When a neutral Tl vacancy in Lu5Tl3 [P63/mcm] (32-atom cell) is calculated with WC, the average DOS within approximately ±0.4 eV of the Fermi level is 0.973 states/eV per atom.